Calculated properties

KHgInCl6 (P-31c) | r²SCAN + spin-orbit coupling | valence-band spin-splitting energy 0.00 meV | valence-band spin-splitting strength αv 0.00 eV Å | conduction-band spin splitting 0.00 meV | linear spin-splitting coefficient of the conduction band 0.00 eV Å
ZrTi4In3 (P4/mmm) | r²SCAN (remark: metallic, and in good metals electrons carry most of the heat) | Pugh's ratio B/G 2.17 | longitudinal speed of sound 4.86 km/s | transverse acoustic velocity 2.60 km/s | average speed of sound 2.90 km/s | TD 320 K | theoretical minimum κL 0.77 W/m·K
Cs2PtH4 (P42/mnm) | r²SCAN | Cs 5p PDOS per atom integrated over occupied states 6.0 | cesium 5p band centre (filled states only, valence band top at zero) -7.53 eV | Pt 5d PDOS per atom integrated over occupied states 9.1 | platinum 5d band centre (filled states only, valence band top at zero) -0.85 eV | H 1s PDOS per atom integrated over occupied states 1.3 | hydrogen 1s band centre (filled states only, valence band top at zero) -1.92 eV
In2NbCl4F2 (C2/m) | r²SCAN+rVV10 | net magnetic moment μ 0.00 μB per atom
YbOs2P2 (I4/mmm) | HSE | theoretical energy gap including spin-orbit interaction 0.00 eV
K2NaAgCl4 (Imma) | r²SCAN+rVV10 | electron effective mass along [010] 0.41 m_e | electron mass parallel to the c-axis 0.44 m_e | me*[100] 0.45 m_e
Li7NbO6 (R3) | r²SCAN | Bader volume averaged over Li sites 2.9 Å^3 | Bader volume averaged over Nb sites 8.9 Å^3 | Bader volume averaged over O sites 16.4 Å^3
Cs2Mn(SO4)F3 (P21/c) | r²SCAN+U | nearest-neighbour S–O distance 1.46 Å | nearest-neighbour Mn–F distance 1.83 Å | nearest-neighbour Cs–F distance 2.97 Å
Y2CuScTe5 (Cmc21) | r²SCAN+rVV10 | Bader volume averaged over Y sites 16.8 Å^3 | Bader volume averaged over Cu sites 15.1 Å^3 | Bader volume averaged over Sc sites 11.5 Å^3 | Bader volume averaged over Te sites 36.5 Å^3
Fe3Ni (P4/mmm) | r²SCAN | CIELAB lightness 81 | CIE a* -2 | b* (CIELAB color) 2 | C* value in CIELAB color space 2
VMo8 (I4/mmm) | r²SCAN | intraband plasma frequency 7.43 eV | vF,rms 8.01 ×10⁵ m/s | electrical resistivity times electron MFP 7.53 ×10⁻¹⁶ Ω m² | ωp,min 7.31 eV | maximum plasma energy ħω_p 7.67 eV | ρλ product along the best axis 7.12 ×10⁻¹⁶ Ω m²
Zr2PtSi2 (Immm) | HSE | theoretical band gap Eg 0.00 eV